Computed values

Calculations on the reactant complex (RC) of the protolysis Al(CH3)(OH)Cl(g) + H2O(g) → Al(OH)2Cl(g) + CH4(g) (in the singlet electronic state) with PBE0-D3(BJ)//ωB97X-D3(BJ) (remark: not checked against measurements) yield an enthalpy at 298 K relative to the separated reactants of -86.5 kJ/mol.

With optB88-vdW//rev-vdW-DF2, we obtain for the reaction Ni(EtCp)2* → Ni(cyclo[C(CHCH3)CHCHCHCH])(EtCp)* + H* on Ni/Si-terminated NiSi(111) precovered with 1.3 (EtCp) per nm² (slab cell with a surface area of 1.54 nm²) (remark: the same calculation in rev-vdW-DF2 missed its lab check on clean surfaces' barriers; the clean surface's cell may differ in width) an energy of the transition state less that on the clean surface, both relative to the gas of -0.15 eV.